DFT results

compound	space group	system	theory	remark	work function Φ [eV]	lab value
L12 Mg$_3$Sn(111)	-	7.7 Å slab	DFT-PBEsol	-	3.9	-
Pt$_2$InAs(100)	Pmn2$_1$	5.6 Å slab	DFT-PBE	-	4.7	-
B20 MnGe(001)	-	9.4 Å slab	DFT (LDA)	-	4.6	-
CoWP	Pnma	(001) surface, 6.7 Å film	revPBE	-	3.9	-
rock-salt TiN	Fm-3m	(110) surface, 6.0 Å film	DFT-PBE	-	3.3	TiN (Fm-3m): work function = 3.9 eV (device electrode)
C	R$\bar{3}$m	atomically thin sheet, 2 monolayers	DFT (LDA)	doubtful	4.5	C (graphene): work function = 4.5 eV (monolayer, pristine, undoped)
B11 TiAg(100)	P4/nmm	10.1 Å slab	DFT (LDA)	-	4.0	-
HfTa$_2$Si$_6$(001)	C222	6.6 Å slab	DFT (r2SCAN)	-	4.1	-